r2SCAN+rVV10 predicts that SiPSe (No. 14) has a crystal density of 3.25 g/cm^3, a signed distance to the hull of all other phases (positive above) of 21 meV per atom and an atomisation energy per atom of 4.01 eV atom⁻¹.
r2SCAN gives M'-type GdTaO4 a crystal density of 8.81 g/cm^3, a signed distance to the hull of all other phases (positive above) of -62 meV per atom and an atomisation energy per atom of 7.38 eV atom⁻¹.
r2SCAN gives Mo23Rh4Al3 intermetallic (No. 123) a crystal density of 9.84 g/cm^3, a signed distance to the hull of all other phases (positive above) of 54 meV per atom, an atomisation energy per atom of 5.59 eV atom⁻¹ and a D(EF) of 0.62 per eV per atom.
r2SCAN gives SrCa2N2 (C2/m) a crystal density of 3.46 g/cm^3, a signed distance to the hull of all other phases (positive above) of 32 meV per atom and an atomisation energy per atom of 3.94 eV atom⁻¹.